Calculated properties

rutile TiO2 with 2 Al for Ti and 1 O vacancy in 8 formula units, lowest arrangement found, (110) film strained 50% of the way to the lattice of RuO2, space group Cm, the ideal rutile cell's axes a ≤ b by DFT-PBEsol (remark: not checked against measurements; undoped rutile TiO2 comes out much too soft; includes local shifts around the defects) -> polar displacement parallel to a averaged over titanium sites 0.043 Å, mean polar displacement Δ_Ti along b 0.043 Å, mean polar displacement Δ_Ti along c 0.066 Å
rutile-phase TiO2 containing 1 Be and 2 Ta in place of Ti atoms per 8 formula units, most stable of the configurations tested, unstressed, monoclinic Cm, axes as in ideal rutile with a ≤ b by DFT (LDA) (remark: not checked against measurements; the rutile cell is partly reconstructed; undoped rutile TiO2 comes out much too soft; includes local shifts around the defects) -> polar displacement parallel to a averaged over titanium sites 0.035 Å, mean polar displacement Δ_Ti along b 0.014 Å, mean polar displacement Δ_Ti along c 0.000 Å
a (111) superlattice of perovskite SrTiO3 and CaZrO3, 3 and 1 cation planes in turn, stress-free, space group R3, pseudocubic axes a ≤ b ≤ c by DFT (LDA) (remark: not checked against measurements; omits the quantum motion that keeps real SrTiO3 non-polar) -> polar displacement parallel to a averaged over titanium sites 0.064 Å, mean polar displacement Δ_Ti along b 0.064 Å, mean polar displacement Δ_Ti along c 0.064 Å
Al-doped rutile TiO2 with 2 Al replacing Ti and 1 O vacancy per 8 formula units, lowest arrangement found, (100) film at 0% biaxial strain, space group Cm, the ideal rutile cell's axes by r2SCAN+rVV10 (remark: not checked against measurements; undoped rutile TiO2 comes out much too soft; includes local shifts around the defects) -> polar displacement parallel to a averaged over titanium sites 0.038 Å, mean polar displacement Δ_Ti along b 0.038 Å, mean polar displacement Δ_Ti along c 0.042 Å, ionic polarisation (point-charge model, formal valences) 12.4 μC/cm2
perovskite BaTiO3 with 1 Ba substituting for Ti and 1 O vacancy per 8 formula units, lowest-energy configuration found, zero stress, space group Cm, pseudocubic axes with a ≤ b ≤ c by r2SCAN+rVV10 (remark: not checked against measurements; an anion lies between two sites, so this means little; includes local shifts around the defects) -> polar displacement parallel to a averaged over titanium sites 0.023 Å, mean polar displacement Δ_Ti along b 0.065 Å, mean polar displacement Δ_Ti along c 0.307 Å
rutile-phase TiO2 doped substitutionally with 2 Sc in place of Ti and interstitially with 2 H per 8 formula units, lowest-energy configuration found, relaxed to zero stress, space group P1, parent rutile axes with a ≤ b by r2SCAN+rVV10 (remark: not checked against measurements; undoped rutile TiO2 comes out much too soft; includes local shifts around the defects) -> polar displacement parallel to a averaged over titanium sites 0.072 Å, mean polar displacement Δ_Ti along b 0.024 Å, mean polar displacement Δ_Ti along c 0.018 Å, ionic polarisation (point-charge model, formal valences) 9.5 μC/cm2
(001) SrTiO3/SrSnO3 perovskite SL, 1/1 periodicity in cation planes, mechanically free, P1 space group, pseudocubic axes chosen so that a ≤ b by DFT (LDA) (remark: not checked against measurements; functionals disagree on how polar it is; its symmetry isn't settled; omits the quantum motion that keeps real SrTiO3 non-polar) -> polar displacement parallel to a averaged over titanium sites 0.027 Å, mean polar displacement Δ_Ti along b 0.010 Å, mean polar displacement Δ_Ti along c 0.000 Å
perovskite BaTiO3 with 2 Y substituting for Ti and 1 O vacancy per 8 formula units, lowest-energy configuration found, zero stress, space group P1, pseudocubic axes with a ≤ b ≤ c by DFT-PBEsol (remark: not checked against measurements; includes local shifts around the defects) -> polar displacement parallel to a averaged over titanium sites 0.124 Å, mean polar displacement Δ_Ti along b 0.124 Å, mean polar displacement Δ_Ti along c 0.059 Å, ionic polarisation (point-charge model, formal valences) 18.7 μC/cm2
(111) SrTiO3/BaTiO3 perovskite SL, stress-free R3m phase, 1/3 cation-plane repeat, referred to the pseudocubic cell with a ≤ b ≤ c by DFT (LDA) (remark: not checked against measurements; omits the quantum motion that keeps real SrTiO3 non-polar) -> polar displacement parallel to a averaged over titanium sites 0.061 Å, mean polar displacement Δ_Ti along b 0.064 Å, mean polar displacement Δ_Ti along c 0.064 Å
anatase TiO2 with 1 Y for Ti and 1 Sb for Ti in 8 formula units, lowest arrangement found, stress-free, space group P1, the ideal anatase cell's axes a ≤ b by r2SCAN+rVV10 (remark: not checked against measurements; functionals disagree on whether it's polar; includes local shifts around the defects) -> polar displacement parallel to a averaged over titanium sites 0.006 Å, mean polar displacement Δ_Ti along b 0.013 Å, mean polar displacement Δ_Ti along c 0.068 Å
rutile TiO2, (101) layer lattice-matched to WO2 by in-plane strain, P1 symmetry, axes labeled as in ideal rutile by r2SCAN+rVV10 (remark: not checked against measurements; undoped rutile TiO2 comes out much too soft) -> polar displacement parallel to a averaged over titanium sites 0.002 Å, mean polar displacement Δ_Ti along b 0.000 Å, mean polar displacement Δ_Ti along c 0.003 Å, ionic polarisation (point-charge model, formal valences) 0.6 μC/cm2
(Sc, F) co-doped rutile TiO2 with 1 Sc replacing Ti and 1 F replacing O in 8 formula units, energetically preferred among the configurations studied, free of stress, space group No. 44 (Imm2), a ≤ b (ideal rutile host axes) by DFT-PBEsol (remark: not checked against measurements; undoped rutile TiO2 comes out much too soft; includes local shifts around the defects) -> polar displacement parallel to a averaged over titanium sites 0.031 Å, mean polar displacement Δ_Ti along b 0.031 Å, mean polar displacement Δ_Ti along c 0.000 Å, ionic polarisation (point-charge model, formal valences) 6.3 μC/cm2
perovskite SrTiO3, (001) film at -1% biaxial strain, space group I4cm, pseudocubic axes a ≤ b by r2SCAN+rVV10 (remark: not checked against measurements; functionals disagree on how polar it is; omits the quantum motion that keeps real SrTiO3 non-polar) -> polar displacement parallel to a averaged over titanium sites 0.000 Å, mean polar displacement Δ_Ti along b 0.000 Å, mean polar displacement Δ_Ti along c 0.074 Å
perovskite-phase SrTiO3 with Y occupying 4 of the Sr sites and Al occupying 4 of the Ti sites in 8 formula units, single stress-free SQS cell, P1, axes a_pc ≤ b_pc ≤ c_pc by DFT (LDA) (remark: not checked against measurements; omits the quantum motion that keeps real SrTiO3 non-polar; includes local shifts around the defects) -> polar displacement parallel to a averaged over titanium sites 0.006 Å, mean polar displacement Δ_Ti along b 0.006 Å, mean polar displacement Δ_Ti along c 0.015 Å
Zr-substituted perovskite SrTiO3 (5 Zr on Ti sites per 8 formula units), single stress-free SQS cell, P1, axes a_pc ≤ b_pc ≤ c_pc by r2SCAN+rVV10 (remark: not checked against measurements; omits the quantum motion that keeps real SrTiO3 non-polar; includes local shifts around the defects) -> polar displacement parallel to a averaged over titanium sites 0.087 Å, mean polar displacement Δ_Ti along b 0.084 Å, mean polar displacement Δ_Ti along c 0.006 Å
perovskite PbTiO3, (001) film at -3% biaxial strain, space group P4mm, pseudocubic axes a ≤ b by r2SCAN+rVV10 (remark: not checked against measurements; functionals give different forms of the perovskite cell) -> polar displacement parallel to a averaged over titanium sites 0.000 Å, mean polar displacement Δ_Ti along b 0.000 Å, mean polar displacement Δ_Ti along c 0.367 Å
rutile TiO2, (100) film strained 50% of the way to the lattice of SnO2, space group Pnn2, the ideal rutile cell's axes by DFT-PBEsol (remark: not checked against measurements; undoped rutile TiO2 comes out much too soft) -> polar displacement parallel to a averaged over titanium sites 0.000 Å, mean polar displacement Δ_Ti along b 0.000 Å, mean polar displacement Δ_Ti along c 0.192 Å
Ba-substituted perovskite SrTiO3 (4 Ba on Sr sites per 8 formula units), one quasi-random cell, (001) film clamped to the lattice of SrRuO3, space group P42mc, pseudocubic axes a ≤ b by DFT (LDA) (remark: not checked against measurements; for one orientation of the dopants; omits the quantum motion that keeps real SrTiO3 non-polar; includes local shifts around the defects) -> polar displacement parallel to a averaged over titanium sites 0.000 Å, mean polar displacement Δ_Ti along b 0.000 Å, mean polar displacement Δ_Ti along c 0.109 Å
Ruddlesden-Popper-type Ca3Ti2O7, (001) film at -2% biaxial strain, space group Cmc21, the ideal Ruddlesden-Popper cell's axes a ≤ b by DFT (LDA) (remark: not checked against measurements) -> polar displacement parallel to a averaged over titanium sites 0.016 Å, mean polar displacement Δ_Ti along b 0.016 Å, mean polar displacement Δ_Ti along c 0.000 Å
rutile TiO2 with 2 Al for Ti and 1 O vacancy in 16 formula units, lowest arrangement found, (101) film strained 50% of the way to the lattice of IrO2, space group Cm, the ideal rutile cell's axes by r2SCAN+rVV10 (remark: not checked against measurements; the rutile cell can't hold a distortion that may lower it; functionals give different space groups; for one orientation of the dopants; undoped rutile TiO2 comes out much too soft; includes local shifts around the defects) -> polar displacement parallel to a averaged over titanium sites 0.034 Å, mean polar displacement Δ_Ti along b 0.033 Å, mean polar displacement Δ_Ti along c 0.000 Å
perovskite-phase SrTiO3 with Sc occupying 1 of the Ti sites and F occupying 1 of the O sites in 8 formula units, lowest-energy configuration found, zero stress, space group Cm, pseudocubic axes with a ≤ b ≤ c by DFT (LDA) (remark: not checked against measurements; omits the quantum motion that keeps real SrTiO3 non-polar; includes local shifts around the defects) -> polar displacement parallel to a averaged over titanium sites 0.062 Å, mean polar displacement Δ_Ti along b 0.016 Å, mean polar displacement Δ_Ti along c 0.016 Å
(Bi, Na) co-doped SrTiO3 perovskite (1 Bi and 1 Na on Sr sites per 4 f.u.), cell relaxed to zero stress, most favorable configuration found, in space group Pm, pseudocubic coordinate system with a ≤ b ≤ c by DFT-PBEsol (remark: not checked against measurements; omits the quantum motion that keeps real SrTiO3 non-polar; includes local shifts around the defects) -> polar displacement parallel to a averaged over titanium sites 0.025 Å, mean polar displacement Δ_Ti along b 0.000 Å, mean polar displacement Δ_Ti along c 0.201 Å
rutile TiO2 with 2 In for Ti and 1 Mo for Ti in 8 formula units, lowest arrangement found, stress-free, space group Imm2, the ideal rutile cell's axes a ≤ b by r2SCAN+rVV10 (remark: not checked against measurements; undoped rutile TiO2 comes out much too soft; includes local shifts around the defects) -> polar displacement parallel to a averaged over titanium sites 0.049 Å, mean polar displacement Δ_Ti along b 0.049 Å, mean polar displacement Δ_Ti along c 0.000 Å
rutile TiO2 with 1 Al for Ti and 1 interstitial H in 16 formula units, lowest arrangement found, stress-free, space group P1, the ideal rutile cell's axes a ≤ b by DFT-PBEsol (remark: not checked against measurements; the rutile cell can't hold a distortion that may lower it; undoped rutile TiO2 comes out much too soft; includes local shifts around the defects) -> polar displacement parallel to a averaged over titanium sites 0.036 Å, mean polar displacement Δ_Ti along b 0.003 Å, mean polar displacement Δ_Ti along c 0.006 Å
(110) SrTiO3/LaScO3 perovskite SL, 1/1 periodicity in cation planes, mechanically free, P21 space group, pseudocubic axes chosen so that a ≤ b by DFT (LDA) (remark: not checked against measurements; omits the quantum motion that keeps real SrTiO3 non-polar) -> polar displacement parallel to a averaged over titanium sites 0.000 Å, mean polar displacement Δ_Ti along b 0.000 Å, mean polar displacement Δ_Ti along c 0.092 Å
CaTiO3 crystallized in a perovskite lattice, (001) film at +3% biaxial strain, space group Pmn21, pseudocubic axes a ≤ b by r2SCAN+rVV10 (remark: not checked against measurements) -> polar displacement parallel to a averaged over titanium sites 0.124 Å, mean polar displacement Δ_Ti along b 0.124 Å, mean polar displacement Δ_Ti along c 0.000 Å
rutile-phase TiO2 doped substitutionally with 1 Be in place of Ti and interstitially with 2 H per 8 formula units, lowest-energy configuration found, relaxed to zero stress, space group P1, parent rutile axes with a ≤ b by DFT-PBEsol (remark: not checked against measurements; the rutile cell is partly reconstructed; undoped rutile TiO2 comes out much too soft; includes local shifts around the defects) -> polar displacement parallel to a averaged over titanium sites 0.008 Å, mean polar displacement Δ_Ti along b 0.045 Å, mean polar displacement Δ_Ti along c 0.063 Å
La-doped rutile TiO2 with 2 La replacing Ti and 1 O vacancy per 8 formula units, minimum-energy arrangement among those tried, (001) film, biaxial in-plane strain = +2%, P1, ideal rutile coordinate system with a ≤ b by DFT (LDA) (remark: not checked against measurements; the rutile cell is partly reconstructed; undoped rutile TiO2 comes out much too soft; includes local shifts around the defects) -> polar displacement parallel to a averaged over titanium sites 0.038 Å, mean polar displacement Δ_Ti along b 0.040 Å, mean polar displacement Δ_Ti along c 0.015 Å, ionic polarisation (point-charge model, formal valences) 5.8 μC/cm2
Y-doped, O-deficient anatase TiO2 (2 Y_Ti + 1 V_O in 12 f.u.), relaxed to zero stress, lowest-energy configuration sampled, SG P1, axes as in ideal anatase, a ≤ b by DFT (LDA) (remark: not checked against measurements; includes local shifts around the defects) -> polar displacement parallel to a averaged over titanium sites 0.008 Å, mean polar displacement Δ_Ti along b 0.014 Å, mean polar displacement Δ_Ti along c 0.008 Å
Pb-doped rutile TiO2 with 1 Pb replacing Ti and 1 O vacancy per 16 formula units, most stable of the configurations tested, unstressed, monoclinic Cm, axes as in ideal rutile with a ≤ b by DFT-PBEsol (remark: not checked against measurements; the rutile cell is partly reconstructed; the rutile cell can't hold a distortion that may lower it; undoped rutile TiO2 comes out much too soft; includes local shifts around the defects) -> polar displacement parallel to a averaged over titanium sites 0.008 Å, mean polar displacement Δ_Ti along b 0.008 Å, mean polar displacement Δ_Ti along c 0.044 Å
perovskite SrTiO3 with 2 In for Ti and 1 O vacancy in 4 formula units, lowest arrangement found, stress-free, space group Cm, pseudocubic axes a ≤ b ≤ c by DFT-PBEsol (remark: not checked against measurements; omits the quantum motion that keeps real SrTiO3 non-polar; includes local shifts around the defects) -> polar displacement parallel to a averaged over titanium sites 0.000 Å, mean polar displacement Δ_Ti along b 0.125 Å, mean polar displacement Δ_Ti along c 0.221 Å, ionic polarisation (point-charge model, formal valences) 26.1 μC/cm2
perovskite SrTiO3 with 1 Zn for Ti and 1 O vacancy in 8 formula units, lowest arrangement found, stress-free, space group P1, pseudocubic axes a ≤ b ≤ c by DFT-PBEsol (remark: not checked against measurements; omits the quantum motion that keeps real SrTiO3 non-polar; includes local shifts around the defects) -> polar displacement parallel to a averaged over titanium sites 0.022 Å, mean polar displacement Δ_Ti along b 0.030 Å, mean polar displacement Δ_Ti along c 0.007 Å